Calculated properties

When unstrained Si (Fd-3m) is measured, the hole mass is 0.49 m_e (300 K). According to DFT (PBEsol), open-framework Si (Si24) (biaxially strained by -3% in the (100) plane) (remark: doubtful: the gap is so narrow that the bands may be inverted) has a hole effective mass (harmonic mean over directions) of 0.293 m0.
At the DFT (PBE) level, M'-YTaO4 (-1% [010] uniaxial strain) shows a hole effective mass (harmonic mean over directions) of 1.998 m0, an E(ε) − E(0) of 0.539 meV/atom and a stress along the uniaxial loading direction (positive for tension) of -1.159 GPa.
When unstrained Te (P3121) is measured, the hole mass is 0.19 m_e (density-of-states). According to WC, Te-I (biaxially strained by +1% in the (0001) plane) (remark: doubtful: the gap is so narrow that the bands may be inverted) has a hole effective mass (harmonic mean over directions) of 0.117 m0.
At the r2SCAN meta-GGA level, monoclinic CdSnGe2O7 in C2, monoclinic (-2.4% equibiaxial strain in (001), other strain components zero) shows a hole effective mass (harmonic mean over directions) of 2.198 m0 and a mean in-plane stress σ∥ (positive = tensile) of -7.683 GPa.